HSE predicts that LiAgB2Si2 in P-3m1 has a calculated band gap of 0.00 eV.
SCAN predicts that ordered BaZr0.5Hf0.5O3 in P4/mmm, #123 (Pmmm initial structure) has an energy relative to the P4/mmm structure of 0.00 meV/atom.
r2SCAN+D3(BJ) predicts that PbSnPSb in R3m, #160 has an electron effective mass of 0.35 electron masses.
GGA-PBEsol predicts that ordered Ge0.25Si0.75O2 in C2/m, #12 has a hole mass (harmonic mean over directions) of 1.240 m_e.
GGA-PBEsol predicts that InAl2Bi3 in P3m1, #156 has a formation energy of 0.10 eV per atom.
GGA-PBE predicts that a nanosheet of ordered In0.5Ga0.5S0.5Se0.5 (ε_biax = +1.5% in plane) has a lowest optical phonon at the zone centre (negative if imaginary) of 50.64 cm⁻¹.
GGA-PBE predicts that Lu12Ni2In3 in I4/mmm has a largest spin moment on one atom of 0.000 μB.
GGA-PBE predicts that Mg3ScAg4 in Im-3m, #229 has a formation energy of -0.22 eV per atom.
GGA-PBE gives ordered Ga0.625Al0.375As in P3m1, #156 (ordered P3m1 structure with 12% unlike-atom pairs) a volume of 23.7 Å³ per atom.
GW (G₀W₀@PBEsol) predicts that cubic double perovskite Ba2YBiO6 has a calculated band gap of 3.91 eV.
GGA-PBE predicts that AuCu5I6 in P3m1, #156 (+2% (11-20) biaxial strain, out-of-plane dimension fixed) has a calculated band gap of 1.12 eV.
PBE0@PBE gives SbSBr in Pnma, #62 (+2.4% (100) biaxial strain, out-of-plane dimension fixed) a calculated smallest direct gap of 3.148 eV. When unstrained SbSBr (Pnma) is measured, the optical gap is 2.2 eV (approximate, light absorption).
GGA-PBEsol predicts that NbC in P-6m2, #187 has an elastic constant C13 of 145.6 GPa, an elastic constant C33 of 719.6 GPa, an elastic constant C44 of 46.07 GPa, a Poisson's ratio (Hill average) of 0.337, a longitudinal speed of sound in a polycrystal of 7.465 km/s and a transverse speed of sound in a polycrystal of 3.705 km/s. When NbC (Fm-3m) is measured, the Poisson's ratio is 0.22 (298 K).
rev-vdW-DF2 predicts that VSn3S7Se in P3m1 (+2% biaxial strain in the (0001) plane) has a magnetic moment of 0.09 μB per atom.
RPBE gives Pb2Se2VO8Cl in P2_1, #4 (+2.25% [010]/[100] shear strain) an electron effective mass of 1.88 electron masses.
GFN1-xTB (tight binding) gives SnSi3CGe3 in Cm, #8 (uniaxially strained by -1.2% along [001]) a calculated band gap of 0.00 eV.
GGA-PBE predicts that Ta2WPtSi4 in Pm, #6 (uniaxially strained by -0.75% along [010]) has a density of states within about 0.2 eV of the Fermi level of 0.580 states/eV per atom, an energy relative to the unstrained cell of 0.114 meV/atom and a uniaxial stress, positive in tension of -0.502 GPa.
WC gives tetragonal MoO2 a largest spin moment on one atom of 1.355 μB.
HSE06@PBE gives ordered HTa0.5Nb0.5O3 in R3, #146 a calculated band gap of 4.13 eV.
LDA predicts that MnFeNi2 in Imm2, #44 has a density of states within about 0.4 eV of the Fermi level of 1.490 states/eV per atom and a largest spin moment on one atom of 1.735 μB.
GGA-PBEsol predicts that YNbO4 in P21/c (-1.5% biaxial strain in the (100) plane) has a hole mass (harmonic mean over directions) of 3.354 m_e, an energy relative to the unstrained cell of 6.034 meV/atom and a mean in-plane stress, positive in tension of -4.727 GPa.
HSE06@PBE predicts that Li5PS4Cl2 in Amm2, #38 has a calculated smallest direct gap of 4.010 eV.
SevenNet-l3i5 (machine-learned potential) predicts that TiVO4 in I-4m2, #119 (biaxial ε∥ = +2%, (110) plane) has a volume of 11.8 Å³ per atom.
GGA-PBE predicts that rock salt RbBr has a calculated band gap of 4.19 eV. As measured, it has a band gap of 7.4 eV (rocksalt).